{"compound": "Ca2CdBi2", "space_group": "Cmc21", "system": "(100) surface, 7.1 Å film", "method": "HSE03+SOC", "ionization potential [eV]": 3.9}
{"compound": "BiGaGe2", "space_group": "I-42d", "system": "(110) face, 8.5 Å thick film", "method": "DFT-r2SCAN", "work function [eV]": 4.4}
{"compound": "AlAs3BGa", "space_group": "Imm2", "system": "(100) face, 11.3 Å thick film", "method": "DFT-HSE06", "surface energy [J/m²]": 0.7}
{"compound": "PtS4Sn", "space_group": "P3m1", "system": "neutral Sn on the Pt site (Sn(Pt)), 24-site supercell, all Δμ = 0 relative to the elemental phases", "method": "SCAN", "remark": "doubtful: it includes the strain energy of another functional's geometry", "defect formation energy [eV]": 0.1}
{"compound": "Al3MnSi2Zr3", "space_group": "P-62m", "system": "neutral Zr on the Si site (Zr(Si)), calculated in a cell of 27 atoms", "method": "DFT-r2SCAN", "density of states within about 0.4 eV of the Fermi level [states/eV per atom]": 0.527}
{"compound": "Fe2Ni5Pt", "space_group": "R3m", "system": "Ru incorporated on the Fe sublattice (Ru(Fe)) (next to 6 Fe and 6 Ni), x_Ru = 12.5%", "method": "DFT-r2SCAN", "lattice constant a [Å]": 2.572, "lattice constant c [Å]": 49.41, "mean distance from the doped site to its 12 nearest neighbours [Å]": 2.557, "change in volume per atom [%]": 0.647}
{"compound": "CO3Tl2", "space_group": "C2/m", "system": "(001) face, 12.8 Å thick film", "method": "DFT-HSE06", "surface energy [J/m²]": 0.1}
{"compound": "TiSn4S5Se5", "space_group": "Cm", "system": "sheet, 2 layers", "method": "r2SCAN+D3(BJ)", "remark": "doubtful", "electron affinity [eV]": 5.7}
{"compound": "AgPd5", "space_group": "C2/m", "method": "SG4", "volume [Å³ per atom]": 15}
{"compound": "PbTiO3", "space_group": "C2/m", "system": "(010) surface, 3.8 Å film", "method": "DFT-r2SCAN", "mean distance to the nearest neighbour [Å]": 1.918, "distance between the film's outermost nuclei [Å]": 2.904, "shortest distance between two atoms [Å]": 1.822}
{"compound": "CaCdMg2Se3Te", "space_group": "Immm", "method": "DFT-PBEsol", "density [g/cm³]": 4.934, "mean distance to the nearest neighbour [Å]": 2.761, "lattice constant a [Å]": 5.722, "lattice constant b [Å]": 5.875, "lattice constant c [Å]": 11.33, "mean distance from Se to its 6 nearest neighbours [Å]": 2.863}
{"compound": "ScZr4", "space_group": "C2/m", "system": "Nb incorporated on the Zr sublattice (Nb(Zr)), 1 of 24 replaced", "method": "DFT-HSE06", "substitution energy [eV]": 0.4}